Calculations on the (1 1 0) surface of Cs2PtH6 in Fm-3m, No. 225 (12.5 Å thick film) with GGA-PBEsol yield an ionization energy of 5.17 eV.